DFT results

With r2SCAN+rVV10, we obtain for benzene adsorbed on amorphous SiO2 with 4.1 F per nm² (coverage 0.69 per nm², intact) (remark: one small patch, and a learned potential made the glass; the surface is metastable, as it has a lower form) a distortion energy of the surface on adsorption of 0.02 eV, an adsorbate contribution to the deformation energy of 0.00 eV, an adsorbate-surface interaction energy relative to the deformed fragments of -0.54 eV and a nonlocal correlation contribution to the adsorption energy (dispersion) of -0.41 eV.
With DFT-r2SCAN, we obtain for the silicon-bismuth pair (Si_i–Bi_Si) in Si (charge 0, Cs symmetry) (remark: further local modes may be missing) a d(Si–Si) (shortest at the defect, 64-site supercell, one k-point) of 2.266 angstrom and a total spin magnetic moment of 1 Bohr magnetons.
With optB88-vdW//r2SCAN+rVV10, we obtain for the reaction Ru(tmm)(CO)3 → C7H5O3Ru* + H* (by C-H scission; Ru(tmm)(CO)3 = tricarbonyl(trimethylenemethane)ruthenium) at a full inhibitor layer of ethanol (bound by EtOH → C2H5O* + ½ H2; 6.7 per nm²) on bare tungsten(110) (1.48 nm² cell) (remark: not checked against measurements; the inhibitors move aside, over an unknown barrier; the top may be a constrained point on the way into the layer) an energy of the transition state with respect to the separated reactants of 3.45 eV and a change in transition-state energy due to the inhibitor (inhibited − uninhibited, most favorable site on each) of 8.03 eV.
With B3LYP-D4/C-PCM, we obtain for the first transition state in the aqueous cleavage of the Si-N bond of Si(NH2)3-NHSiH3 (a cluster model of silicon nitride) by water (3 further explicit waters, in pure water, associative path; at this point: Si-O forms) a d(Si–N) for the bond to the leaving group of 1.733 angstrom, a magnitude of the imaginary vibrational frequency of 107 1/cm, a bond-forming Si–O distance of 2.645 angstrom and an angle between the forming bond and the leaving-group bond of 176 degrees.
Calculations on O on C's site in B4C [Cm] (on the 2a site with 4 B neighbours at a mean 1.56 Å, in the growth that favours it most, with chemical potentials relative to the elements of -4.32 eV for O and 0 eV for C) with r2SCAN with HSE06 band edges (remark: the defect may not keep this charge in a larger cell; not checked against measurements) yield a formation energy (charge -1, Fermi level at VBM) of 6.72 eV.
With r2SCAN+rVV10, we obtain for the etch step *Sr + *OH + HBr(g) → *Sr-Br + H2O(g) (HBr turning OH into H2O, with its Br going to Sr; once the site has reacted with 1 HBr) on bare tetragonal SrTiO3(001), SrO-ended (1.21 nm² cell) (remark: not checked against measurements; other bonds change too) a reaction energy from the separated reactants to the separated products, at the best site found of -1.05 eV.
With scalar-relativistic Hartree-Fock, we obtain for the Ti–In pair (neutral atoms, isolated) (lowest electronic state found, spin-unrestricted) (remark: unlike r2SCAN's) a N↑ − N↓ at 0.25 Å separation of 3, a N↑ − N↓ at 0.9 Å separation of 5, a N↑ − N↓ at 1 Å separation of 5 and a N↑ − N↓ at 1.8 Å separation of 5.
With optB88-vdW//rev-vdW-DF2, we obtain for Al(CH3)Br2* dissociation to Al(CH3)Br* + Br* at the (111) surface of molybdenum (remark: this method puts whole depositions too far uphill) a ΔE_r (each adsorbed species calculated separately) of -0.32 eV.